First-principles data

Compound, Symmetry, Method, Remark, Excess enthalpy over a mechanical mixture of P4/mmm Ta3Sn and P4/mmm Ta3Pb [meV atom⁻¹]
Ta9SnPb2, #12, HSE, doubtful, -3.266